First-principles data

## half-Heusler LiZnAs (space group F-43m, #216), at 1.5 GPa
r2SCAN results
volume: 16.8 Å³ per atom